Simulation summary

transition-state theory on rev-vdW-DF2//r2SCAN+rVV10 gives the etch step (*O)SiF3 + NH3(g) → *OH + SiF3(NH2)(g) (NH3 breaking the last Si-O back bond; once the site has reacted with 1 HF) on (0001) face of alpha-quartz SiO₂ bearing 9.7 geminal silanols per square nanometer (1.44 nm² cell) (remark: r2SCAN+rVV10 missed its lab check on barriers; a higher saddle may lie on the way; the products lie above the transition state) a log10 of the rate of crossing the barrier in s⁻¹ (from the gas at 1 Torr, per free site, 250 °C) of -2.8, a log10 of the rate of crossing the barrier in s⁻¹ (from the gas at 1 Torr, per free site, 600 °C) of -0.7, a log10 of the rate constant of crossing the barrier in s⁻¹ (from the adsorbed state, 25 °C) of -8.0, a log10 of the rate constant of crossing the barrier in s⁻¹ (from the adsorbed state, 250 °C) of 0.7 and a log10 of the rate constant of crossing the barrier in s⁻¹ (from the adsorbed state, 600 °C) of 5.2.
transition-state theory on HSE06-D3(BJ)//r2SCAN+rVV10 predicts that the reaction Si2H6(g) → SiH3* + SiH3* (dissociative adsorption; the two halves go to facing atoms of two dimer rows) at whichever two nearby dimer atoms give the lowest path (bare Si and bare Si) on biaxially strained (−3.0%) clean Si(001)-(2×1) (2.22 nm² cell) (remark: r2SCAN+rVV10 missed its lab check on barriers; a state with two lone dangling bonds may have a lower, spin-polarized form) has a log10 of the rate of crossing the barrier in s⁻¹ (from the gas at 1 Torr, per free site, 400 °C) of 4.1, a log10 of the rate of crossing the barrier in s⁻¹ (from the gas at 1 Torr, per free site, 600 °C) of 3.6, a log10 of the rate of crossing the barrier in s⁻¹ (from the gas at 1 Torr, per free site, 800 °C) of 3.4, a log10 of the rate of crossing the barrier in s⁻¹ (from the gas at 1 Torr, per free site, 1000 °C) of 3.2, a log10 of the rate constant of crossing the barrier in s⁻¹ (from the adsorbed state, 400 °C) of 8.8 and a log10 of the rate constant of crossing the barrier in s⁻¹ (from the adsorbed state, 600 °C) of 9.6.
transition-state theory on RPBE//r2SCAN+rVV10 predicts that the reaction GeCl2(g) + H* → GeHCl2* (insertion in a surface bond) at a surface Ge atom next to Ge on 2×1-reconstructed silicon (001) surface passivated with hydrogen (2.36 nm² cell) (remark: not checked against measurements) has a log10 of the rate of crossing the barrier in s⁻¹ (from the gas at 1 Torr, per free site, 400 °C) of -8.8, a log10 of the rate of crossing the barrier in s⁻¹ (from the gas at 1 Torr, per free site, 600 °C) of -6.4, a log10 of the rate of crossing the barrier in s⁻¹ (from the gas at 1 Torr, per free site, 800 °C) of -4.9 and a log10 of the rate of crossing the barrier in s⁻¹ (from the gas at 1 Torr, per free site, 1000 °C) of -3.8.